DFT results

CaNi2SiAs (I4mm), As_i×, 25-atom supercell, elemental reference states by PBEsol → formation energy 3.42 eV
Au3Sn2Sb2 (C2/m), (110) face, film thickness 4.0 Å by HSE06 → calculated band gap 0.00 eV
L12 Pt3In (Pm-3m) by vdW-DF2 → density of states within about 0.4 eV of the Fermi level 0.814 states/eV per atom
Rb2In2As2O (C2/m), (010) face, film thickness 10.7 Å by HSE06 → surface energy 0.49 J/m²
Cu2SiSe4 (I-42m), Cu_Si×, simulation box of 35 atoms by HSE06 → density of states within about 0.4 eV of the Fermi level 0.580 states/eV per atom
Mn3Ga2Al2, (100) thin film, thickness t ≈ 8 Å (ordered-cell indices), In substitution at the outermost Al sites by HSE06 → magnetic moment 1.47 μB per atom
Fe4Co3NiB4 (Amm2), V_B×, 36-atom supercell, elemental reference states by PBEsol → formation energy 1.73 eV
Mg4Sc5Rh (P4/mmm) by r2SCAN+rVV10 → volume 21.9 Å³ per atom
Ga2AlB2P5 (Cm), (010) face, film thickness 7.1 Å by LDA (remark: doubtful: it includes the strain energy of another functional's geometry) → surface energy 1.05 J/m²
Ge5Si7 (P2), V_Si× (site 2 of 5), Ge-rich environment, 48 atoms per supercell by MACE-MPA-0 (machine-learned potential) → formation energy 2.30 eV
PdTeSe (P21/m), (010) face, film thickness 11.7 Å by r²SCAN → density of states within about 0.2 eV of the Fermi level 0.452 states/eV per atom
MgCd5S2Te4 (P3m1), Sb substituting for Te (site 3 of 4), 1 in 12 by BEEF-vdW (remark: doubtful: it includes the strain energy of another functional's geometry) → substitution energy 1.50 eV